formula & system & theory & remark & quadrupole coupling C_Q of ¹¹⁵In [MHz] & field-gradient asymmetry η \\
\hline
reduced-density amorphous InGaZnO$_{4}$ (ρ = 4.75 g cm⁻³) & In atom (with a share of the trapped electrons; neighbours O at 2.12 and 2.19 Å; nearest metal In at 3.39 Å; 3.6 Å from the defect) at interstitial H (charge -1; as a hydroxyl; nearest metals Zn at 2.5 Å, In at 2.7 Å, In at 2.7 Å, Ga at 2.9 Å and Ga at 3.6 Å) & LAK on r2SCAN geometries & such values missed their lab check, which had only other elements; a learned potential made the glass; it may ionize in a larger cell; metals trap two of the electrons, and in HSE06 such forms are almost never as stable as charge +1 & 425 & 0.66 \\